Computed values

PET-OMat-S (machine-learned potential) predicts that tetragonal AgCuCdSiSe<sub>4</sub> [I-4] has a modulus of rigidity (Hill average) of 19.81 GPa, an aggregate Young's modulus Y (VRH) of 52.98 GPa, a second-order elastic constant C<sub>11</sub> of 72.03 GPa, a second-order elastic constant C<sub>12</sub> of 48.29 GPa, a second-order elastic constant C<sub>13</sub> of 44.87 GPa and a second-order elastic constant C<sub>33</sub> of 68.45 GPa. DFT (r2SCAN) gives tetragonal Ta<sub>2</sub>CrAg [P4/mmm] a D(E) averaged from about 0.2 eV below to about 0.2 eV above E<sub>F</sub> of 0.806 states/eV per atom, an average Fermi velocity of 3.062 10⁵ m/s, a modulus of rigidity (Hill average) of 43.60 GPa, an aggregate Young's modulus Y (VRH) of 121.4 GPa, a second-order elastic constant C<sub>11</sub> of 296.3 GPa and a second-order elastic constant C<sub>12</sub> of 130.1 GPa. MACE-MPA-0 (machine-learned potential) gives rhombohedral Li<sub>3</sub>WO<sub>3</sub>H<sub>3</sub> [R3] a bulk modulus of 51 GPa. rMGGAC gives orthorhombic AgC<sub>2</sub>N<sub>3</sub> [Pnma] (P = 8 GPa) a calculated VBM–CBM gap of 3.3 eV.